Task: estimate the PET-OMAD-S (machine-learned potential) result for Pb2HgS3 (C2/m).
Answer: average volume per atom 24.4 A^3/atom

Q: What does DFT (r2SCAN) give for a (001)-oriented monoclinic Bi2O2Se surface (C2/c) (8.6 Å thick film)?
A: The E_vac − E_CBM is 3.78 eV.

Q: What does DFT-PBEsol give for Pd4Au3Al (I4/mmm)?
A: The elastic stiffness coefficient c33 is 221.1 GPa, the elastic stiffness coefficient c44 is 90.48 GPa, the Poisson's ratio (Hill) is 0.377, the polycrystalline longitudinal elastic wave velocity v_l is 4.226 km s⁻¹, the transverse sound velocity v_t of the polycrystalline aggregate is 1.878 km s⁻¹ and the elastic Debye temperature θ_D is 254.1 K.

Task: estimate the OFR2 result for the point defect Cd_{In} in tetragonal Mg4Ag3In (P4/mmm) (site fraction 1/4) (remark: doubtful).
Answer: electronic DOS in a window of about ±0.4 eV centered on the Fermi energy 0.261 states/eV per atom

Q: What does DFT (LDA) give for a nanosheet of monoclinic Hf2TaS5Te (Cm) (layer number N = 1)?
A: The computed band gap is 0.00 eV.

Task: estimate the MACE-MPA-0+D3(BJ) (machine-learned potential) result for triclinic Mg2Zn3S2O3 (P1).
Answer: G_VRH 27.11 GPa, Hill-averaged Young's modulus 73.79 GPa, maximum zone-centre phonon frequency ω_max of the modelled cell 497.0 1/cm, ΔH_mix relative to Mg2Zn3O5 (C2) and Mg2Zn3S5 (C2) 55.00 meV atom⁻¹, Poisson's ratio (Hill) 0.361 and polycrystalline longitudinal elastic wave velocity v_l 5.573 km s⁻¹

Q: What does r2SCAN+SOC give for trigonal CaScCu2Ge2 (P-3m1) (remark: doubtful: it includes the strain energy of another functional's geometry)?
A: The formation energy per atom is -0.62 eV per atom.

Q: What does r2SCAN+D3(BJ)-ATM give for Ta5W2VC8 (Cm)?
A: The electronic DOS in a window of about ±0.4 eV centered on the Fermi energy is 0.336 states/eV per atom.

Task: estimate the DFT (LDA) result for a (100)-oriented orthorhombic InAlAsSb surface (Pmmn) (22.5 Å thick film).
Answer: E_vac − E_F 4.32 eV

Task: estimate the DFT (r2SCAN) result for a (010)-oriented rhombohedral CsPbAs surface (R3m) (15.3 Å thick film).
Answer: computed band gap 0.61 eV

Q: What does DFT (LDA) give for Te substituting for S (next to 1 Cu, 1 Mn and 2 Zr) in CuMnZrS4 (Imma) (1 in 16) (remark: doubtful: it includes the strain energy of another functional's geometry)?
A: The energy of substitution is 1.72 eV.

Q: What does BEEF-vdW give for a nanosheet of In3Ga3SSe5?
A: The E_vac − E_CBM is 4.52 eV.

Q: What does DFT-PBEsol give for tetragonal EuCo2Si2 (I4/mmm)?
A: The magnetization M is 1.36 μ_B/atom.

Task: estimate the DFT-PBEsol result for a (110)-oriented anti-rutile Ti2N surface (3.5 Å thick film).
Answer: surface formation energy 2.61 J/m2

Task: estimate the DFT (LDA) result for a (101)-oriented slab of ScTa2Ga4 (thickness ≈ 13 Å, indices referred to the ordered cell, In substituted for the outermost Ga).
Answer: electronic DOS in a window of about ±0.2 eV centered on the Fermi energy 0.697 states/eV per atom

Q: What does DFT (r2SCAN) give for the point defect Zn_{Al} in hexagonal BaAl2O4 (P6322) (site fraction 1/12)?
A: The total spin magnetic moment of the cell is 1 μB and the largest atomic spin magnetic moment is 0.157 μB.

Task: estimate the r2SCAN+SOC result for tetragonal ScHfGa6 (P4/mmm).
Answer: electronic DOS in a window of about ±0.4 eV centered on the Fermi energy 0.306 states/eV per atom

Task: estimate the DFT (r2SCAN) result for Se substituting for O (3-fold site) in Ba3WO6 (C2/m) (1 in 24).
Answer: a-axis lattice constant 10.46 angstrom, unit-cell parameter b 6.015 angstrom, c-axis lattice parameter 6.521 angstrom, average nearest-neighbor distance at the doped site 2.745 angstrom and volume change per atom 4.928 %

Task: estimate the DFT-PBEsol result for Pt substituting for Au in K5AuO2Te (P4/mmm) (1 in 4).
Answer: total spin magnetic moment of the cell 1 μB and largest atomic spin magnetic moment 0.421 μB

Task: estimate the DFT (r2SCAN) result for a (100)-oriented orthorhombic Mn2Co3Al surface (Cmmm) (7.9 Å thick film).
Answer: surface formation energy 2.42 J/m2

Task: estimate the optB86b-vdW result for rhombohedral SrIrZnSn (R3m).
Answer: electronic DOS in a window of about ±0.2 eV centered on the Fermi energy 0.321 states/eV per atom and mean Fermi speed 5.590 10⁵ m/s

Q: What does DFT (LDA) give for cubic Cs3CoH6 (Fm-3m)?
A: The computed widest gap in the density of states around E_F is 1.544 eV and the computed highest occupied to lowest unoccupied eigenvalue gap is 1.544 eV.

Q: What does DFT-PBEsol give for a neutral Au vacancy (site 2 of 3) in Au8In (C2/m) (27-atom cell, In-rich)?
A: The defect formation enthalpy ΔH_f is 0.42 eV.

Task: estimate the vdW-DF3-opt2 result for a (110)-oriented orthorhombic NbW3Mo2 surface (Imma) (8.1 Å thick film).
Answer: electronic DOS in a window of about ±0.2 eV centered on the Fermi energy 0.800 states/eV per atom